DFT results

DFT (r2SCAN) predicts that CuAsF6 (space group R-3, #148) has a formation energy from the elements of -2.02 eV/atom.
DFT (r2SCAN) predicts that RhAuSn3 (space group P3m1, #156) has a formation energy from the elements of -0.13 eV/atom.